Relaxed structures from a DFT study of an O vacancy near the interface of SiO2 on Si(001) (model 3)

They can include metastable forms and reference structures, such as a clean host or a free molecule. Learned potentials proposed many of the starting structures, and made any amorphous part.

A reaction's end (H8O69Si133), relaxed in r2SCAN:
210
Lattice="10.8886 0 0 0 10.8886 0 0.5359 0.1607 30.0152" pbc="T T T"
O 2.799 8.203 0.148
O 8.306 2.715 0.241
Si 4.395 4.11 0.643
Si 1.647 7.108 0.605
Si 3.919 9.325 0.627
Si 1.281 1.299 0.718
Si 9.134 9.112 0.749
Si 7.238 1.572 0.776
Si 9.422 3.785 0.827
Si 7.443 7.392 0.77
Si 2.809 5.42 1.849
Si 5.566 8.223 1.944
Si 2.822 0.047 1.974
Si 8.315 5.531 1.969
Si 0.084 8.217 1.972
Si 5.669 2.779 2.067
Si 8.29 10.857 2.101
Si 10.918 2.627 2.175
Si 4.216 1.399 3.339
Si 1.475 4.098 3.323
Si 4.209 6.777 3.265
Si 6.973 4.18 3.406
Si 9.703 6.804 3.382
Si 1.445 9.582 3.352
Si 6.828 9.58 3.414
Si 9.616 1.282 3.525
Si 2.84 8.168 4.643
Si 2.842 2.755 4.7
Si 0.151 5.447 4.742
Si 5.545 5.486 4.729
Si 8.267 8.183 4.697
Si 5.522 0.056 4.774
Si 8.28 2.754 4.769
Si 0.133 10.863 4.822
Si 1.489 1.393 6.1
Si 6.902 1.41 6.122
Si 4.192 4.116 6.087
Si 9.668 4.094 6.108
Si 1.506 6.832 6.074
Si 6.915 6.842 6.09
Si 4.161 9.535 6.072
Si 9.617 9.513 6.118
Si 8.283 5.461 7.437
Si 5.545 8.205 7.448
Si 11.005 8.163 7.445
Si 11.014 2.735 7.476
Si 5.546 2.769 7.464
Si 2.844 5.48 7.463
Si 2.826 10.904 7.45
Si 8.273 10.916 7.465
Si 4.183 1.396 8.796
Si 9.637 1.381 8.843
Si 1.484 4.103 8.823
Si 6.925 4.117 8.821
Si 4.203 6.846 8.837
Si 9.649 6.806 8.803
Si 1.457 9.544 8.809
Si 6.893 9.57 8.823
Si 8.268 8.169 10.134
Si 5.531 0.069 10.169
Si 2.855 2.752 10.183
Si 8.266 2.751 10.202
Si 10.995 5.445 10.172
Si 5.577 5.478 10.187
Si 2.825 8.216 10.192
Si 11.006 10.897 10.189
Si 1.506 1.375 11.533
Si 1.482 6.792 11.521
Si 9.606 9.518 11.498
Si 4.174 9.628 11.546
Si 6.855 1.426 11.567
Si 4.231 4.111 11.555
Si 9.634 4.112 11.564
Si 6.94 6.832 11.553
Si 10.942 8.11 12.828
Si 5.562 8.253 12.827
Si 8.199 10.867 12.82
Si 11.032 2.732 12.855
Si 2.889 5.477 12.9
Si 2.856 0.092 12.99
Si 5.546 2.804 13.019
Si 8.264 5.455 12.965
Si 9.574 1.352 14.075
Si 1.422 9.465 14.113
Si 1.532 4.071 14.218
Si 4.253 6.931 14.212
Si 9.637 6.809 14.317
Si 6.866 9.559 14.27
Si 6.893 4.188 14.436
Si 4.192 1.494 14.464
Si 10.876 10.775 15.35
Si 2.777 8.198 15.528
Si 8.351 2.684 15.57
Si 11.096 5.428 15.561
Si 8.239 8.192 15.625
Si 5.614 5.779 15.75
Si 5.588 10.943 15.722
Si 3.009 3.108 15.829
O 1.057 0.868 16.12
Si 10.115 3.674 16.76
Si 1.93 6.43 16.813
Si 3.997 9.641 16.893
Si 9.464 9.7 16.856
Si 7.338 1.098 16.997
Si 3.979 4.815 17.083
Si 0.794 2.012 17.23
Si 6.913 7.128 17.248
O 2.309 2.605 17.296
O 8.421 10.832 17.474
H 3.107 10.555 17.666
O 5.174 3.855 17.847
H 9.757 4.036 18.145
O 10.222 8.874 18.07
O 6.896 1.921 18.344
O 1.231 6.924 18.275
Si 5.396 8.545 18.365
O 11.151 1.256 18.562
Si 6.362 3.382 18.803
O 7.591 4.449 18.901
O 3.313 4.936 18.945
O 9.601 6.404 18.917
Si 10.748 7.563 18.88
H 2.518 5.456 19.149
Si 8.016 6.018 19.099
O 6.015 9.812 19.243
H 3.362 4.161 19.545
O 4.754 7.529 19.507
Si 10.888 1.211 20.143
O 5.756 3.217 20.292
O 11.116 8.072 20.378
O 9.305 1.145 20.526
O 4.685 0.808 20.709
O 7.745 6.334 20.692
Si 5.649 10.397 20.71
O 0.682 10.735 20.707
O 0.642 2.557 20.755
O 3.236 2.972 20.921
Si 4.557 7.67 21.112
Si 4.724 2.356 21.167
Si 10.932 9.372 21.32
O 1.596 4.924 21.44
O 7.019 10.862 21.413
O 3.041 7.212 21.46
O 4.869 9.215 21.516
O 9.337 9.617 21.531
Si 8.595 0.168 21.619
Si 1.779 3.298 21.606
O 5.536 6.706 21.954
Si 7.031 6.122 22.135
Si 2.347 6.052 22.347
O 6.985 4.559 22.59
O 5.196 2.547 22.7
O 0.757 9.121 22.74
O 8.813 0.806 23.082
O 1.652 2.753 23.108
O 3.501 5.226 23.122
O 7.737 6.955 23.336
Si 6.221 3.488 23.544
O 1.366 6.683 23.451
H 2.079 3.201 23.849
Si 0.666 8.058 23.947
O 7.244 2.52 24.327
O 10.033 7.719 24.283
Si 8.109 1.16 24.485
O 5.367 4.313 24.649
Si 3.954 5.087 24.662
Si 8.58 7.204 24.697
O 7.164 10.797 24.936
O 1.376 8.658 25.247
O 2.769 4.181 25.315
O 4.08 6.54 25.336
O 9.312 1.432 25.528
O 8.7 5.799 25.511
O 7.942 8.355 25.654
O 5.425 8.82 25.737
Si 6.872 9.544 25.932
H 2.86 10.598 25.898
O 0.754 2.692 26.155
Si 4.539 7.643 26.435
Si 2.147 9.436 26.438
Si 10.152 2.232 26.645
Si 2.035 3.561 26.621
O 9.349 3.605 26.983
Si 8.961 5.184 26.99
O 3.224 8.364 27.05
O 3.112 2.608 27.351
O 5.279 4.153 27.421
O 6.926 10.166 27.434
O 1.082 9.949 27.546
O 1.629 4.787 27.58
O 5.396 6.831 27.554
O 5.378 1.443 27.731
O 10.181 6.029 27.675
O 7.598 5.356 27.834
O 10.354 1.19 27.875
Si 4.569 2.812 28.02
Si 6.017 5.439 28.113
Si 6.146 0.225 28.494
Si 0.57 5.53 28.551
Si 11.024 10.767 28.574
O 9.913 9.752 29.187
O 1.364 6.729 29.288
O 5.078 10.193 29.295
H 7.692 7.316 29.351
O 7.202 0.923 29.491
O 4.424 3.101 29.607
O 10.893 4.448 29.6
O 5.763 5.348 29.716
H 2.338 2.414 29.752
O 0.973 0.344 29.871

A reaction's end (H8O69Si133), relaxed in r2SCAN:
210
Lattice="10.8886 0 0 0 10.8886 0 0.5359 0.1607 30.0152" pbc="T T T"
O 8.301 2.717 0.25
O 2.793 8.205 0.161
Si 4.377 4.115 0.643
Si 1.641 7.11 0.615
Si 3.909 9.33 0.638
Si 1.266 1.3 0.724
Si 7.228 1.576 0.78
Si 9.416 3.787 0.835
Si 7.43 7.394 0.775
Si 9.121 9.113 0.752
Si 2.8 5.423 1.86
Si 2.809 0.05 1.981
Si 8.303 5.533 1.97
Si 0.071 8.219 1.975
Si 5.557 8.225 1.954
Si 5.654 2.782 2.065
Si 8.279 10.859 2.105
Si 10.911 2.632 2.184
Si 4.206 1.4 3.341
Si 1.467 4.101 3.333
Si 4.2 6.778 3.275
Si 6.962 4.18 3.405
Si 9.691 6.804 3.383
Si 1.433 9.582 3.355
Si 6.82 9.582 3.421
Si 9.608 1.282 3.529
Si 2.83 8.171 4.648
Si 2.835 2.755 4.706
Si 0.139 5.45 4.746
Si 5.538 5.485 4.734
Si 8.259 8.181 4.701
Si 5.511 0.058 4.779
Si 8.269 2.755 4.77
Si 0.124 10.863 4.827
Si 1.482 1.392 6.105
Si 6.893 1.411 6.125
Si 4.189 4.112 6.09
Si 9.657 4.094 6.111
Si 1.493 6.835 6.076
Si 6.908 6.84 6.096
Si 4.151 9.536 6.077
Si 9.61 9.51 6.121
Si 8.275 5.459 7.445
Si 5.537 8.204 7.449
Si 11.004 2.735 7.477
Si 5.541 2.766 7.474
Si 2.835 5.478 7.453
Si 10.996 8.165 7.455
Si 2.818 10.904 7.459
Si 8.267 10.914 7.461
Si 4.179 1.391 8.808
Si 9.629 1.376 8.84
Si 1.482 4.102 8.816
Si 6.921 4.114 8.833
Si 4.188 6.84 8.828
Si 9.641 6.804 8.812
Si 1.45 9.547 8.82
Si 6.89 9.569 8.819
Si 8.256 8.172 10.137
Si 5.534 0.06 10.176
Si 8.265 2.738 10.208
Si 2.848 2.755 10.184
Si 11 5.441 10.169
Si 5.555 5.476 10.182
Si 2.822 8.208 10.191
Si 10.996 10.904 10.197
Si 1.501 1.386 11.538
Si 1.478 6.791 11.524
Si 6.907 6.837 11.54
Si 9.593 9.524 11.501
Si 4.184 9.604 11.545
Si 6.853 1.416 11.582
Si 4.222 4.106 11.562
Si 9.655 4.092 11.555
Si 10.934 8.115 12.82
Si 8.196 10.862 12.846
Si 11.048 2.737 12.897
Si 8.245 5.433 12.885
Si 2.888 5.48 12.909
Si 5.554 8.243 12.872
Si 2.866 0.083 12.954
Si 5.531 2.792 13.028
Si 9.579 1.343 14.102
Si 1.435 9.482 14.079
Si 9.567 6.795 14.235
Si 1.552 4.105 14.264
Si 4.234 6.911 14.258
Si 6.862 9.561 14.316
Si 6.929 4.176 14.39
Si 4.181 1.448 14.46
Si 10.91 10.768 15.354
Si 10.97 5.436 15.5
Si 2.769 8.243 15.521
Si 8.329 2.665 15.587
Si 8.241 8.15 15.622
Si 5.704 5.78 15.721
Si 3.022 3.043 15.846
Si 5.586 10.952 15.781
O 1.063 0.886 16.132
Si 10.086 3.678 16.752
Si 1.615 6.63 16.752
Si 9.503 9.64 16.828
H 2.642 5.583 16.888
Si 3.996 9.635 16.933
Si 4.536 4.345 17.04
Si 7.387 1.065 17.064
Si 0.769 2.027 17.243
O 2.272 2.656 17.315
Si 6.93 7.11 17.288
O 8.438 10.748 17.377
O 5.741 3.315 17.497
H 3.102 10.544 17.708
H 9.77 4.087 18.13
O 10.132 8.916 18.156
O 1.134 7.071 18.256
Si 5.403 8.536 18.403
O 3.994 4.931 18.477
O 11.108 1.255 18.554
O 7.289 1.738 18.569
Si 6.636 3.194 18.84
O 7.702 4.406 18.998
O 9.587 6.427 19.003
Si 10.686 7.623 18.964
H 3.519 4.317 19.05
Si 8.018 6.001 19.16
O 6.031 9.822 19.246
O 4.776 7.554 19.561
Si 10.885 1.254 20.149
O 5.753 3.183 20.177
O 11.095 8.12 20.448
O 9.316 1.207 20.573
O 4.666 0.824 20.659
O 0.654 2.619 20.684
O 7.688 6.363 20.722
Si 5.652 10.429 20.707
O 0.681 10.784 20.73
O 3.24 3.023 20.861
Si 4.703 2.381 21.096
Si 4.55 7.713 21.156
O 1.58 4.983 21.41
Si 10.925 9.437 21.369
O 7.011 10.926 21.409
Si 1.793 3.363 21.538
O 3.026 7.294 21.497
O 4.886 9.259 21.539
Si 8.584 0.225 21.641
O 9.327 9.676 21.562
O 5.507 6.748 22.024
Si 6.995 6.146 22.173
Si 2.317 6.101 22.325
O 5.194 2.57 22.627
O 6.957 4.577 22.597
O 0.742 9.194 22.793
O 1.649 2.788 23.034
O 8.787 0.849 23.11
O 3.46 5.267 23.113
O 1.324 6.72 23.431
O 7.725 6.964 23.367
Si 6.178 3.495 23.527
H 2.049 3.236 23.788
Si 0.649 8.089 23.963
O 7.18 2.527 24.339
O 10.012 7.761 24.301
Si 8.064 1.181 24.506
O 5.308 4.306 24.629
Si 3.908 5.104 24.648
Si 8.571 7.223 24.721
O 7.135 10.803 24.945
O 2.721 4.202 25.3
O 4.054 6.544 25.348
O 1.365 8.649 25.279
O 8.707 5.817 25.532
O 9.255 1.457 25.563
O 7.924 8.364 25.682
O 5.405 8.823 25.742
Si 6.849 9.55 25.942
H 2.847 10.601 25.908
O 0.729 2.69 26.154
Si 4.521 7.647 26.443
Si 2.138 9.441 26.456
Si 2.008 3.568 26.608
Si 10.129 2.244 26.662
O 9.346 3.625 27.014
Si 8.954 5.202 27.011
O 3.217 8.374 27.073
O 3.098 2.625 27.335
O 5.274 4.158 27.422
O 6.902 10.174 27.443
O 1.603 4.788 27.577
O 5.382 6.838 27.56
O 1.077 9.961 27.566
O 5.355 1.45 27.741
O 10.165 6.048 27.709
O 7.586 5.369 27.847
O 10.34 1.198 27.889
Si 4.549 2.824 28.016
Si 6.003 5.446 28.117
Si 6.127 0.235 28.502
Si 0.562 5.534 28.562
Si 11.008 10.773 28.586
O 9.896 9.753 29.19
O 1.368 6.727 29.297
O 5.065 10.204 29.311
H 7.674 7.322 29.357
O 7.189 0.933 29.494
O 4.394 3.116 29.603
O 10.895 4.45 29.616
H 2.322 2.402 29.744
O 5.747 5.354 29.721
O 0.942 0.344 29.896

A reaction's end (H8O69Si133), relaxed in r2SCAN:
210
Lattice="10.8886 0 0 0 10.8886 0 0.5359 0.1607 30.0152" pbc="T T T"
O 2.812 8.204 0.133
O 8.32 2.715 0.235
Si 4.416 4.108 0.641
Si 1.657 7.112 0.592
Si 3.934 9.325 0.609
Si 1.295 1.309 0.717
Si 9.151 9.111 0.741
Si 7.255 1.57 0.771
Si 9.433 3.787 0.82
Si 7.46 7.391 0.76
Si 2.822 5.419 1.833
Si 5.58 8.223 1.929
Si 2.838 0.047 1.96
Si 8.328 5.532 1.962
Si 0.1 8.218 1.966
Si 5.688 2.778 2.065
Si 8.309 10.855 2.092
Si 0.044 2.636 2.17
Si 4.223 6.776 3.249
Si 4.231 1.396 3.327
Si 1.491 4.103 3.314
Si 1.463 9.583 3.341
Si 6.992 4.179 3.4
Si 9.719 6.803 3.373
Si 6.843 9.579 3.4
Si 9.634 1.282 3.514
Si 2.857 8.166 4.629
Si 2.858 2.754 4.686
Si 0.168 5.447 4.733
Si 5.559 5.486 4.715
Si 8.281 8.182 4.684
Si 5.536 0.053 4.761
Si 8.298 2.752 4.759
Si 0.149 10.863 4.811
Si 1.506 1.393 6.087
Si 6.917 1.408 6.107
Si 4.208 4.113 6.071
Si 9.686 4.091 6.096
Si 1.524 6.83 6.062
Si 6.93 6.84 6.076
Si 4.177 9.531 6.057
Si 9.63 9.513 6.104
Si 5.561 2.765 7.447
Si 2.863 5.475 7.449
Si 8.298 5.459 7.42
Si 5.561 8.202 7.434
Si 11.02 8.16 7.428
Si 2.84 10.899 7.433
Si 0.143 2.732 7.463
Si 8.286 10.915 7.451
Si 4.198 1.39 8.776
Si 9.653 1.379 8.827
Si 1.503 4.098 8.809
Si 6.941 4.113 8.801
Si 4.221 6.841 8.823
Si 9.666 6.801 8.786
Si 1.47 9.54 8.791
Si 6.908 9.566 8.808
Si 8.288 8.167 10.113
Si 5.54 0.064 10.152
Si 2.869 2.737 10.166
Si 8.286 2.755 10.181
Si 11.018 5.444 10.156
Si 5.597 5.473 10.17
Si 2.835 8.208 10.172
Si 11.015 10.888 10.171
Si 1.512 1.36 11.515
Si 6.878 1.42 11.534
Si 4.242 4.104 11.526
Si 9.66 4.112 11.546
Si 1.493 6.795 11.514
Si 6.967 6.83 11.531
Si 9.622 9.508 11.488
Si 4.175 9.62 11.525
Si 11.042 2.716 12.837
Si 10.959 8.111 12.838
Si 5.575 8.245 12.789
Si 8.213 10.862 12.796
Si 2.898 5.464 12.876
Si 8.319 5.479 12.947
Si 5.569 2.798 12.973
Si 2.836 10.947 12.976
Si 9.594 1.328 14.062
Si 1.536 4.06 14.196
Si 4.273 6.918 14.169
Si 1.418 9.442 14.168
Si 6.873 9.549 14.23
Si 4.205 1.463 14.382
Si 6.953 4.175 14.36
Si 9.677 6.818 14.358
Si 10.855 10.77 15.408
Si 8.382 2.691 15.526
Si 2.798 8.127 15.536
Si 11.133 5.394 15.6
Si 5.718 5.785 15.647
Si 8.243 8.233 15.63
Si 3.044 3.058 15.74
Si 5.566 10.918 15.655
O 1.029 0.869 16.166
Si 10.113 3.656 16.788
Si 7.222 1.191 16.907
Si 4.019 4.861 16.852
Si 1.937 6.397 16.917
Si 3.981 9.637 16.86
Si 9.36 9.795 16.917
O 2.393 2.565 17.216
Si 6.89 7.165 17.219
Si 0.844 2.041 17.268
O 8.307 10.956 17.481
H 3.068 10.561 17.588
O 6.548 2.116 18.087
H 9.638 4.008 18.136
O 4.786 4.202 18.185
O 1.147 7.159 18.169
O 10.029 8.978 18.187
Si 5.346 8.543 18.355
O 0.382 1.328 18.646
Si 6.126 3.513 18.803
O 1.553 4.501 18.821
O 7.415 4.514 18.833
H 2.323 3.932 18.948
O 9.562 6.413 18.853
Si 10.656 7.631 18.867
Si 7.969 6.045 19.066
O 5.975 9.787 19.252
O 4.697 7.501 19.473
H 1.4 4.921 19.679
Si 10.896 1.177 20.198
O 5.722 3.158 20.317
O 11.049 8.031 20.392
O 9.29 1.059 20.477
O 7.76 6.323 20.675
Si 5.623 10.349 20.734
O 0.673 10.674 20.713
O 4.673 0.764 20.763
O 0.572 2.469 20.97
O 3.182 2.873 21.04
Si 4.522 7.612 21.087
Si 4.688 2.318 21.217
Si 10.92 9.327 21.348
O 7.011 10.785 21.421
O 3.017 7.129 21.452
O 4.836 9.152 21.512
Si 8.584 0.13 21.617
O 1.541 4.844 21.587
O 9.336 9.584 21.607
Si 1.76 3.211 21.751
O 5.528 6.651 21.899
Si 7.03 6.099 22.113
Si 2.357 5.997 22.399
O 7.003 4.538 22.571
O 5.225 2.518 22.733
O 0.787 9.065 22.744
O 8.804 0.837 23.047
O 3.541 5.19 23.142
O 1.666 2.7 23.268
O 7.707 6.943 23.325
Si 6.251 3.478 23.549
O 1.428 6.661 23.53
H 2.133 3.167 23.971
Si 0.675 8.024 23.968
O 10.033 7.661 24.238
O 7.28 2.531 24.351
Si 8.14 1.167 24.474
O 5.418 4.317 24.662
Si 4.001 5.078 24.681
Si 8.574 7.183 24.673
O 7.202 10.798 24.93
O 4.122 6.544 25.33
O 1.321 8.651 25.29
O 2.823 4.182 25.357
O 9.364 1.423 25.499
O 8.685 5.783 25.498
O 7.966 8.35 25.633
O 5.452 8.828 25.739
Si 6.905 9.544 25.922
H 2.858 10.58 25.855
O 0.78 2.706 26.179
Si 4.565 7.649 26.431
Si 2.152 9.433 26.435
Si 10.174 2.229 26.634
Si 2.065 3.562 26.648
O 9.349 3.592 26.967
Si 8.968 5.172 26.973
O 3.241 8.364 27.032
O 3.131 2.594 27.376
O 5.29 4.155 27.425
O 6.962 10.165 27.426
O 1.666 4.792 27.604
O 10.2 6.014 27.643
O 5.416 6.836 27.556
O 1.128 9.968 27.569
O 5.411 1.442 27.72
O 7.616 5.351 27.835
O 10.361 1.186 27.866
Si 4.596 2.805 28.024
Si 6.033 5.44 28.112
Si 6.173 0.22 28.483
Si 0.58 5.535 28.543
Si 11.04 10.774 28.576
O 9.934 9.747 29.178
O 1.357 6.745 29.282
H 7.713 7.313 29.341
O 5.098 10.187 29.276
O 7.22 0.916 29.489
O 4.46 3.086 29.613
O 10.897 4.456 29.592
H 2.357 2.42 29.748
O 5.78 5.349 29.716
O 0.964 0.363 29.884

A reaction's end (H8O69Si133), relaxed in r2SCAN:
210
Lattice="10.8886 0 0 0 10.8886 0 0.5359 0.1607 30.0152" pbc="T T T"
O 2.829 8.178 0.145
O 8.335 2.692 0.24
Si 4.422 4.093 0.633
Si 1.675 7.087 0.602
Si 3.948 9.301 0.621
Si 1.304 1.274 0.714
Si 9.159 9.087 0.741
Si 7.265 1.55 0.771
Si 9.45 3.761 0.827
Si 7.47 7.366 0.762
Si 2.837 5.397 1.844
Si 5.594 8.196 1.938
Si 2.847 0.02 1.967
Si 8.341 5.506 1.962
Si 0.109 8.194 1.966
Si 5.694 2.757 2.057
Si 8.317 10.831 2.094
Si 0.059 2.603 2.173
Si 4.243 1.372 3.327
Si 1.506 4.073 3.319
Si 4.238 6.748 3.26
Si 1.473 9.554 3.345
Si 7.003 4.152 3.395
Si 9.731 6.777 3.373
Si 6.856 9.552 3.407
Si 9.646 1.252 3.518
Si 2.868 8.138 4.635
Si 2.872 2.725 4.692
Si 0.178 5.42 4.733
Si 5.577 5.455 4.719
Si 8.295 8.153 4.689
Si 5.546 0.027 4.763
Si 8.308 2.725 4.758
Si 0.161 10.832 4.817
Si 1.519 1.362 6.091
Si 6.928 1.381 6.108
Si 4.23 4.08 6.074
Si 9.697 4.063 6.097
Si 1.533 6.8 6.066
Si 6.946 6.81 6.081
Si 4.189 9.504 6.062
Si 9.644 9.481 6.112
Si 2.88 5.442 7.441
Si 8.313 5.428 7.428
Si 0.144 8.13 7.44
Si 5.574 8.172 7.435
Si 2.851 10.869 7.442
Si 8.296 10.887 7.449
Si 0.154 2.703 7.464
Si 5.575 2.731 7.46
Si 4.213 1.35 8.791
Si 9.662 1.348 8.825
Si 1.533 4.06 8.801
Si 6.957 4.082 8.811
Si 4.226 6.812 8.817
Si 9.682 6.765 8.799
Si 1.481 9.514 8.805
Si 6.923 9.538 8.807
Si 11.062 5.407 10.147
Si 8.3 8.144 10.116
Si 2.877 2.694 10.178
Si 8.305 2.72 10.191
Si 5.596 5.443 10.162
Si 2.85 8.177 10.179
Si 5.553 10.905 10.167
Si 11.017 10.865 10.181
Si 1.514 1.325 11.54
Si 6.89 1.379 11.541
Si 4.25 4.069 11.525
Si 9.724 4.064 11.528
Si 1.511 6.768 11.524
Si 6.953 6.814 11.51
Si 9.633 9.481 11.501
Si 4.187 9.573 11.551
Si 8.364 5.466 12.832
Si 10.979 8.09 12.85
Si 5.573 8.197 12.839
Si 8.219 10.825 12.817
Si 11.069 2.68 12.897
Si 2.92 5.435 12.883
Si 5.568 2.755 12.967
Si 2.824 10.887 12.991
Si 9.623 1.245 14.104
Si 1.567 4.076 14.243
Si 7.067 4.135 14.218
Si 4.308 6.82 14.23
Si 1.448 9.362 14.234
Si 9.629 6.806 14.304
Si 6.873 9.524 14.266
Si 4.165 1.427 14.373
Si 8.384 2.674 15.482
Si 5.934 5.697 15.542
Si 10.892 10.7 15.496
Si 11.032 5.385 15.554
Si 2.833 8.022 15.617
Si 8.269 8.223 15.666
Si 5.518 10.902 15.651
Si 3.054 3.017 15.781
O 1.073 0.893 16.118
Si 7.155 1.238 16.85
Si 10.087 3.639 16.773
Si 4.42 4.605 16.771
Si 3.984 9.595 16.893
Si 1.423 6.682 17.012
Si 9.291 9.835 17.008
H 3.584 5.786 17.059
Si 0.831 2.031 17.248
Si 6.913 7.102 17.232
O 2.345 2.637 17.259
O 8.243 0.144 17.362
H 3.048 10.498 17.622
O 0.545 7.887 17.698
H 9.673 4.043 18.127
O 6.663 2.054 18.173
O 5.015 4.111 18.215
O 1.741 5.687 18.284
Si 5.372 8.506 18.371
O 9.479 9.194 18.524
O 11.208 1.231 18.562
Si 6.301 3.441 18.91
O 7.576 4.452 18.948
Si 10.375 7.897 18.919
H 2.293 5.98 19.015
O 9.532 6.504 18.96
Si 7.97 6.031 19.135
O 6.009 9.763 19.242
O 4.729 7.487 19.516
Si 10.923 1.234 20.147
O 11.095 8.178 20.345
O 5.852 3.114 20.411
O 9.334 1.139 20.503
O 0.652 2.603 20.707
O 7.705 6.335 20.727
Si 5.679 10.358 20.718
O 4.711 0.761 20.756
O 0.737 10.792 20.769
O 3.261 2.901 21.03
Si 4.558 7.642 21.13
Si 4.736 2.306 21.245
O 1.628 4.936 21.407
Si 10.989 9.43 21.377
O 7.069 10.811 21.379
O 3.031 7.221 21.472
O 4.914 9.172 21.532
Si 8.623 0.202 21.631
Si 1.794 3.314 21.585
O 9.413 9.678 21.673
O 5.507 6.656 21.977
Si 7.008 6.097 22.175
Si 2.352 6.036 22.343
O 6.99 4.537 22.633
O 5.229 2.486 22.782
O 0.861 9.099 22.753
O 8.765 0.93 23.059
O 1.534 2.812 23.095
O 3.507 5.218 23.125
O 7.705 6.949 23.366
O 1.368 6.646 23.46
Si 6.226 3.474 23.602
H 2.008 3.21 23.833
Si 0.686 8.028 23.949
O 10.03 7.729 24.216
O 7.243 2.547 24.446
Si 8.113 1.183 24.506
O 5.366 4.331 24.675
Si 3.949 5.091 24.665
Si 8.598 7.202 24.691
O 7.197 10.785 24.924
O 2.771 4.181 25.32
O 4.069 6.549 25.335
O 1.355 8.592 25.289
O 9.34 1.406 25.534
O 8.751 5.8 25.506
O 7.982 8.35 25.664
O 5.459 8.805 25.728
H 2.837 10.571 25.835
Si 6.904 9.535 25.924
O 0.776 2.67 26.163
Si 4.559 7.641 26.43
Si 2.153 9.417 26.429
Si 10.173 2.217 26.649
Si 2.054 3.544 26.621
O 9.371 3.593 26.979
Si 8.988 5.174 26.982
O 3.258 8.382 27.052
O 3.137 2.59 27.343
O 5.304 4.134 27.421
O 6.953 10.157 27.426
O 5.41 6.816 27.545
O 1.111 9.952 27.549
O 1.653 4.764 27.59
O 5.399 1.425 27.733
O 10.203 6.012 27.686
O 7.619 5.35 27.815
O 10.369 1.181 27.887
Si 4.591 2.795 28.015
Si 6.038 5.425 28.101
Si 6.171 0.208 28.49
Si 0.594 5.51 28.555
Si 11.041 10.754 28.576
O 9.934 9.728 29.179
O 1.389 6.711 29.288
H 7.719 7.289 29.344
O 5.11 10.17 29.293
O 7.229 0.903 29.486
O 4.441 3.085 29.603
O 10.923 4.428 29.607
H 2.362 2.378 29.737
O 5.79 5.332 29.708
O 0.979 0.32 29.885
